Calculated properties

Compound	Symmetry	System	Functional	Volume [Å³ per atom]
Ni$_{3}$Ti$_{5}$	P4/mmm, no. 123	biaxially strained by +1.2% in the (001) plane	SevenNet-0 (machine-learned potential)	14